Formula, Symmetry, System, measured, Theory, Remark, Result
(0001)-oriented rhombohedral La3O4 surface, R-3m, -, -, r2SCAN meta-GGA, -, γ_surf 0.59 J m⁻²
Mg8TcCd8Sn15As32, P-4, -, -, r2SCAN+rVV10, -, formation energy per atom -0.27 eV/atom
trigonal Ba2Zr2Al7Te, P-3m1, -, -, r2SCAN meta-GGA, -, formation energy per atom -0.67 eV/atom
Al6CON4, P21, -, -, r2SCAN meta-GGA, -, bulk modulus B0 194 GPa
Ba7Nb28O43, P2/m, -, -, r2SCAN meta-GGA, -, volume per atom 13.1 Å^3/atom
Ca2Hf3O8, C2/m, -, -, HSE06 hybrid DFT, -, calculated Eg (direct) 5.98 eV; calculated Eg^SOC 5.84 eV; ρ 6.71 g/cm3; signed distance to the hull of all other phases (positive above) 44 meV/atom
monoclinic Sr2BiInO6, P21/c, -, -, HSE06 hybrid DFT, -, calculated electronic band gap 2.25 eV
(10-10)-oriented rhombohedral Y6Pt7Zn surface, R-3, -, -, r2SCAN meta-GGA, -, work function 3.26 eV
orthorhombic YScS3, Pnma, -, "YScS3 (orthorhombic, Pna21): density 3.63 g/cm³ (single crystal, X-ray density)", r2SCAN+rVV10, -, ρ 3.63 g/cm3; signed distance to the hull of all other phases (positive above) 7 meV/atom; cohesive energy of the solid 5.88 eV/atom
monoclinic CaYScTiO6, Pc, -, -, r2SCAN meta-GGA, -, total magnetic moment per atom 0.00 μ_B/atom
(10-15)-oriented trigonal Ta7B2C6 surface, P-3m1, -, -, r2SCAN meta-GGA, -, γ_surf 1.70 J m⁻²
monoclinic Li12Sn4H, Pm, spin polarisation off, -, r2SCAN meta-GGA, -, formation energy per atom -0.37 eV/atom
orthorhombic YZn, Cmcm, -, -, r2SCAN meta-GGA, -, average vacancy-set energy 1.48 eV
tetragonal Mg6SbAsN2, P4/mmm, -, -, HSE06 hybrid DFT, -, calculated Eg (direct) 1.88 eV
Na2LiSb, F-43m, (100) surface, -, r2SCAN+rVV10, -, γ_surf 0.58 J m⁻²
rhombohedral NaBa2SrCdAsS3, R3m, -, -, r2SCAN meta-GGA, -, ρ 4.31 g/cm3; signed distance to the hull of all other phases (positive above) 32 meV/atom; cohesive energy of the solid 3.96 eV/atom
Ba2Nd2Ag2H, I-4, -, -, "a learned potential, on a structure that the potential relaxed and DFT didn't", -, "V_MLIP (MLIP-relaxed geometry, not DFT-relaxed) 29.29 Å^3/atom; MLIP formation energy (MLIP-relaxed structure, no DFT relaxation) -0.204 eV/atom; energy relative to competing phases from a machine-learning potential, on a geometry optimized with the potential but not with DFT 76 meV/atom"
Rb2Zn3S4, Ibam, -, -, r2SCAN+rVV10, -, ρ 3.90 g/cm3; signed distance to the hull of all other phases (positive above) -28 meV/atom; cohesive energy of the solid 3.27 eV/atom
hexagonal Sr2MnTiO6, P63/mmc, -, -, r2SCAN meta-GGA, -, volume per atom 11.7 Å^3/atom
tetragonal Y4ScSi3, I4/mcm, -, -, r2SCAN meta-GGA, -, bulk modulus B0 76 GPa
(100)-oriented monoclinic Rh2SnTe surface, P21/c, -, -, RPBE, -, H adsorption energy (RPBE) 0.08 eV
(331)-oriented cubic LiMg26Se26I surface, F-43m, -, -, DFT (PBEsol), may be polar, γ_surf 0.62 J m⁻²
monoclinic Yb2ScTaO6, P21/c, -, -, r2SCAN meta-GGA, -, electronic dielectric permittivity εel (r2SCAN meta-GGA) 10.61
tetragonal LiSrCdInSe4, I-4, -, -, r2SCAN meta-GGA, -, formation energy per atom -1.24 eV/atom